First-principles data

zircon-type ZrSiO4, Ru at an interstitial site | r2SCAN | distance from the Ru atom to its nearest neighbour, O (charge -2): 2.06 Å